First-principles data

## chalcopyrite silver aluminum ditelluride, As-for-Te substitution, 1 of 16 replaced
PBEsol+D3 results
remark: doubtful: the moment doesn't fit the electron count, so bands are partly filled on this k-mesh
total spin moment m_s of the cell: 0.852 μB
largest on-site spin moment: 0.262 μB

## intermetallic RuRhCo (I4mm), neutral Rh vacancy, supercell of 27 atoms
r2SCAN results
remark: doubtful
total spin moment m_s of the cell: 21.24 μB

## scheelite zirconium orthogermanate, W-for-Zr substitution, 1 of 4 replaced
r²SCAN+rVV10 results
remark: doubtful: the run may have ended in a false, metastable or unconverged electronic or spin state
total spin moment m_s of the cell: 2 μB
largest on-site spin moment: 1.205 μB

## In4Al2P5Sb (P1), Sn-for-P substitution (site 4 of 5), 1 of 10 replaced
PBEsol results
remark: doubtful: the moment doesn't fit the electron count, so bands are partly filled on this k-mesh
total spin moment m_s of the cell: 0.550 μB
largest on-site spin moment: 0.091 μB